According to PET-OMat-S (machine-learned potential), In₂PAs (space group P3m1) (uniaxially strained by -1% along [0001]) has a volume of 27.9 Å³/atom.
According to rev-vdW-DF2, ZrPdSe4 (space group P2/m) has a density of 6.291 g/cm³, a mean distance to the nearest neighbour of 2.599 Å, a lattice constant a of 5.883 Å, a lattice constant b of 3.771 Å, a lattice constant c of 6.114 Å and a β of the conventional cell of 92.24 °.
At the PW91 level, a two-dimensional crystal of W₂Se₃S (biaxially strained in plane by +0.5%) shows a mean electron mass of 0.37 m_e.
At the MACE-MPA-0 (machine-learned potential) level, Tl2AuInCl6 (space group P-3m1) (remark: without LO-TO splitting) shows a top optical phonon of 247 cm-1.
According to r2SCAN, KLaTi₂Se₆ (space group P4/mmm) has a calculated band gap of 0.00 eV.
According to PBE+U, Cs₄VO₄ (space group C2/c) has an energy of formation of -1.95 eV/atom.
According to EAM (force field), Fe₇Ni (space group Im3̄m) (uniaxially strained by -3% along [110]) has an energy relative to the unstrained cell of 6.391 meV/atom and a uniaxial stress, positive in tension of -5.654 GPa.
At the PBE+U level, Li₃V₂FeO₆ (space group P1̄) shows a net moment of 0.00 μB/atom.
At the MACE-MPA-0 (machine-learned potential) level, CoCuSi2 (space group Pmn21) (-0.75% biaxial strain in the (100) plane) shows an energy relative to the unstrained cell of 0.446 meV/atom and a mean in-plane stress, positive in tension of -0.831 GPa.
According to GFN1-xTB (tight binding), Co₄Ni₄Si₃Ge (space group Pm) (uniaxially strained by -1% along [010]) has a volume of 11.3 Å³/atom.
At the rVV10 level, CoNiSn₂ (space group Pmm2) (uniaxially strained by -1.2% along [100]) shows a net moment of 0.11 μB/atom.
At the PBE level, ScGeSbS₄ (space group Cmme) shows a volume of 22.2 Å³/atom.